crystal; space group; system; method; remark; result
low-cristobalite SiO2(101) (single-silanol coverage: 4.9 nm⁻²); -; "band of the O-H stretch of OH bonded to Hf (the highest in wavenumber of 3 such; one mode per cell) at the reacting site before the step Hf-O-H* + SiH3(NiPr2) → Hf-O-SiH3* + HNiPr2 (earlier: HfCl4 binds at O-H and loses Cl as HCl, then H2O replaces the grafted group's Cl with OH, releasing HCl (three times)), 1.6 nm² cell"; rev-vdW-DF2; such values missed their lab check in r2SCAN+rVV10; harmonic wavenumber 3804 cm^-1
diamond cubic Si; Fd-3m; Bi on Si's site next to interstitial N, charge +2, Cs symmetry, local vibrational mode: the 3rd highest of 3, mostly of atoms other than the defect's N; RPBE at r2SCAN's lattice; -; vibrational wavenumber in the harmonic approximation using a cell with 64 sites and a single k point 534 cm^-1